| compound | space group | case | method | remark | mean atomic volume [Å³ per atom] |
|---|---|---|---|---|---|
| hexagonal Hf3Pd2Pb3 | No. 189 | - | r2SCAN meta-GGA | - | 21.2 |
| trigonal Hf3CoNi2Si3 | No. 156 | +1.5% uniaxial strain along [0001] | SevenNet-0 (machine-learned potential) | - | 16.3 |
| hexagonal FeCoPt | No. 194 | at 1.5 GPa | r2SCAN meta-GGA | - | 12.9 |
| orthorhombic Ti2Co3NiAl10 | No. 38 | - | EAM (force field) | doubtful: it relaxed to a cell whose proportions differ from the given one's by over 8% | 15.4 |